r2SCAN+U and PBEsol+U predicts that cobalt metastannate [R3c] has a high-frequency dielectric constant ε_∞ of 5.24, a phonon contribution to the static permittivity of 7.68, a refr. index of 2.29, an optical anisotropy Δn of 0.080, a normal-incidence reflectance below the band gap of 0.154 and an electronic polarizability α_e of 7.89 Å³ per formula unit.
r2SCAN predicts that Cs3YF6 [I4/mmm] (remark: has imaginary modes) has a high-frequency dielectric constant ε_∞ of 2.08, a refr. index of 1.44, an optical anisotropy Δn of 0.032, a normal-incidence reflectance below the band gap of 0.033, an electronic polarizability α_e of 15.9 Å³ per formula unit and a max. polar LO freq. of 452 1/cm.
r2SCAN+rVV10 and HSE06 gives C16H12CoN8 [P-1] a high-frequency dielectric constant ε_∞ of 3.03, a phonon contribution to the static permittivity of 0.85, a refr. index of 1.74, an optical anisotropy Δn of 0.551, a normal-incidence reflectance below the band gap of 0.073 and an electronic polarizability α_e of 37.3 Å³ per formula unit.
HSE06 predicts that zinc phosphorus triselenide [R-3] has a high-frequency dielectric constant ε_∞ of 7.23, a refr. index of 2.69, an optical anisotropy Δn of 0.643, a normal-incidence reflectance below the band gap of 0.209 and an electronic polarizability α_e of 36.7 Å³ per formula unit.
HSE06 predicts that Ce2(CN2)NCl [Cmmm] has a high-frequency dielectric constant ε_∞ of 6.17, a refr. index of 2.48, an optical anisotropy Δn of 0.785, a normal-incidence reflectance below the band gap of 0.181 and an electronic polarizability α_e of 18.5 Å³ per formula unit.
r2SCAN and r2SCAN+rVV10 gives SrAs [P-62m] a high-frequency dielectric constant ε_∞ of 7.36, a phonon contribution to the static permittivity of 4.06, a refr. index of 2.71, an optical anisotropy Δn of 0.714, a normal-incidence reflectance below the band gap of 0.213 and an electronic polarizability α_e of 9.90 Å³ per formula unit.
r2SCAN gives cesium arsenate [Pnma] a high-frequency dielectric constant ε_∞ of 2.76, a phonon contribution to the static permittivity of 5.60, a refr. index of 1.66, an optical anisotropy Δn of 0.004, a normal-incidence reflectance below the band gap of 0.062 and an electronic polarizability α_e of 16.6 Å³ per formula unit.
HSE06 gives perovskite NaCoF3 a high-frequency dielectric constant ε_∞ of 2.18, a refr. index of 1.48, an optical anisotropy Δn of 0.004, a normal-incidence reflectance below the band gap of 0.037 and an electronic polarizability α_e of 3.94 Å³ per formula unit. As measured, NaCoF3 (Pnma) has a refractive index of 1.455 (at 589 nm).
HSE06 gives Ni5O6 [C2/m] a high-frequency dielectric constant ε_∞ of 6.57, a refr. index of 2.56, an optical anisotropy Δn of 0.347, a normal-incidence reflectance below the band gap of 0.192 and an electronic polarizability α_e of 16.4 Å³ per formula unit.
HSE06 predicts that CuNi2(PO4)2 [P-1] has a high-frequency dielectric constant ε_∞ of 3.21, a refr. index of 1.79, an optical anisotropy Δn of 0.099, a normal-incidence reflectance below the band gap of 0.080 and an electronic polarizability α_e of 14.4 Å³ per formula unit.
HSE06 predicts that Ag2GeS3 [Cc] has a high-frequency dielectric constant ε_∞ of 6.38, a refr. index of 2.53, an optical anisotropy Δn of 0.088, a normal-incidence reflectance below the band gap of 0.187 and an electronic polarizability α_e of 20.4 Å³ per formula unit.
r2SCAN predicts that double perovskite Sr2ZnUO6 has a high-frequency dielectric constant ε_∞ of 4.30, a phonon contribution to the static permittivity of 12.6, a refr. index of 2.07, an optical anisotropy Δn of 0.018, a normal-incidence reflectance below the band gap of 0.122 and an electronic polarizability α_e of 17.3 Å³ per formula unit.
HSE06 predicts that Ba2BiInS5 [Cmc21] has a high-frequency dielectric constant ε_∞ of 6.05, a refr. index of 2.46, an optical anisotropy Δn of 0.235, a normal-incidence reflectance below the band gap of 0.178 and an electronic polarizability α_e of 36.6 Å³ per formula unit.
HSE06 gives CoAlO3 [R-3] a high-frequency dielectric constant ε_∞ of 4.63, a refr. index of 2.15, an optical anisotropy Δn of 0.052, a normal-incidence reflectance below the band gap of 0.134 and an electronic polarizability α_e of 5.58 Å³ per formula unit.
HSE06 predicts that BaCaTa2O7 [Immm] has a high-frequency dielectric constant ε_∞ of 4.01, a refr. index of 2.00, an optical anisotropy Δn of 0.038, a normal-incidence reflectance below the band gap of 0.112 and an electronic polarizability α_e of 18.5 Å³ per formula unit.
r2SCAN+U and HSE06 gives Cr2F7 [Imma] a high-frequency dielectric constant ε_∞ of 2.45, a phonon contribution to the static permittivity of 2.92, a refr. index of 1.56, an optical anisotropy Δn of 0.023, a normal-incidence reflectance below the band gap of 0.048 and an electronic polarizability α_e of 9.35 Å³ per formula unit.
r2SCAN and HSE06 gives BaBiRuO6 [P312] a high-frequency dielectric constant ε_∞ of 5.04, a phonon contribution to the static permittivity of 10.1, a refr. index of 2.24, an optical anisotropy Δn of 0.608, a normal-incidence reflectance below the band gap of 0.147 and an electronic polarizability α_e of 20.1 Å³ per formula unit.
HSE06 predicts that Sm2O2Se [P-3m1] has a high-frequency dielectric constant ε_∞ of 4.97, a refr. index of 2.23, an optical anisotropy Δn of 0.005, a normal-incidence reflectance below the band gap of 0.145 and an electronic polarizability α_e of 12.7 Å³ per formula unit.
HSE06 gives bismuth diselenide [C2/m] a high-frequency dielectric constant ε_∞ of 14.6, a refr. index of 3.82, an optical anisotropy Δn of 0.532, a normal-incidence reflectance below the band gap of 0.343 and an electronic polarizability α_e of 16.8 Å³ per formula unit.
HSE06 predicts that TiFeRuSi [F-43m] has a high-frequency dielectric constant ε_∞ of 18.8, a refr. index of 4.34, an optical anisotropy Δn of 0.000, a normal-incidence reflectance below the band gap of 0.391 and an electronic polarizability α_e of 10.1 Å³ per formula unit.
HSE06 gives fluckite CaMn(HAsO4)2·2H2O a high-frequency dielectric constant ε_∞ of 2.64, a refr. index of 1.63, an optical anisotropy Δn of 0.030, a normal-incidence reflectance below the band gap of 0.057 and an electronic polarizability α_e of 18.1 Å³ per formula unit. In the lab, it shows a refractive index of 1.618 (fluckite, at 589 nm, least principal value).
r2SCAN predicts that Sr3Ga2S6 [C2/c] has a high-frequency dielectric constant ε_∞ of 4.68, a phonon contribution to the static permittivity of 7.34, a refr. index of 2.16, an optical anisotropy Δn of 0.071, a normal-incidence reflectance below the band gap of 0.135 and an electronic polarizability α_e of 35.8 Å³ per formula unit.
HSE06 predicts that Ba3CaF8 [I4/mmm] has a high-frequency dielectric constant ε_∞ of 2.20, a refr. index of 1.48, an optical anisotropy Δn of 0.001, a normal-incidence reflectance below the band gap of 0.038 and an electronic polarizability α_e of 14.8 Å³ per formula unit.
r2SCAN gives CaY2SnO6 [R3] a high-frequency dielectric constant ε_∞ of 3.76, a phonon contribution to the static permittivity of 8.89, a refr. index of 1.94, an optical anisotropy Δn of 0.051, a normal-incidence reflectance below the band gap of 0.102 and an electronic polarizability α_e of 15.9 Å³ per formula unit.
r2SCAN predicts that Ba3Sc2O6 [I4/mmm] has a high-frequency dielectric constant ε_∞ of 3.99, a phonon contribution to the static permittivity of 14.5, a refr. index of 2.00, an optical anisotropy Δn of 0.012, a normal-incidence reflectance below the band gap of 0.111 and an electronic polarizability α_e of 22.0 Å³ per formula unit.
r2SCAN gives Lu2W3O12 [C2/c] a high-frequency dielectric constant ε_∞ of 4.01, a phonon contribution to the static permittivity of 7.38, a refr. index of 2.00, an optical anisotropy Δn of 0.049, a normal-incidence reflectance below the band gap of 0.112 and an electronic polarizability α_e of 26.4 Å³ per formula unit.
r2SCAN predicts that ZrNb(PO4)3 [R3c] has a high-frequency dielectric constant ε_∞ of 3.13, a phonon contribution to the static permittivity of 7.43, a refr. index of 1.77, an optical anisotropy Δn of 0.036, a normal-incidence reflectance below the band gap of 0.077 and an electronic polarizability α_e of 25.0 Å³ per formula unit.
r2SCAN gives orthorhombic silver chromate a high-frequency dielectric constant ε_∞ of 6.24, a phonon contribution to the static permittivity of 5.40, a refr. index of 2.50, an optical anisotropy Δn of 0.111, a normal-incidence reflectance below the band gap of 0.183 and an electronic polarizability α_e of 14.6 Å³ per formula unit.
r2SCAN+rVV10 and HSE06 gives NbSeI [R3m] a high-frequency dielectric constant ε_∞ of 7.86, a phonon contribution to the static permittivity of 1.17, a refr. index of 2.80, an optical anisotropy Δn of 0.086, a normal-incidence reflectance below the band gap of 0.225 and an electronic polarizability α_e of 13.2 Å³ per formula unit.
r2SCAN and r2SCAN+rVV10 gives strontium hexafluorophosphate [P-4m2] a high-frequency dielectric constant ε_∞ of 1.83, a refr. index of 1.35, an optical anisotropy Δn of 0.002, a normal-incidence reflectance below the band gap of 0.022, an electronic polarizability α_e of 10.5 Å³ per formula unit and a max. polar LO freq. of 970 1/cm.
HSE06 predicts that rhombohedral perovskite mercury titanate [R-3c] has a high-frequency dielectric constant ε_∞ of 6.52, a refr. index of 2.55, an optical anisotropy Δn of 0.109, a normal-incidence reflectance below the band gap of 0.191 and an electronic polarizability α_e of 8.83 Å³ per formula unit.
HSE06 predicts that MoO2Cl2·H2O [Pmn21] has a high-frequency dielectric constant ε_∞ of 3.38, a refr. index of 1.84, an optical anisotropy Δn of 0.243, a normal-incidence reflectance below the band gap of 0.087 and an electronic polarizability α_e of 12.7 Å³ per formula unit.